Compound & Space group & Method & Result \\
\hline
ordered Rb$_{1.5}$Na$_{0.5}$PaTe$_{3}$ & No. 12 & r2SCAN+rVV10 & electron m* (∥ a) 15 m_e; m$_{e}$* (⊥ ab) 21 m_e; electron effective mass along b 22 m_e \\
CsLiGa2H8 & R-3 & r2SCAN meta-GGA & shortest Ga–H bond length 1.58 Å; shortest Li–H bond length 2.03 Å; shortest Cs–H bond length 3.06 Å \\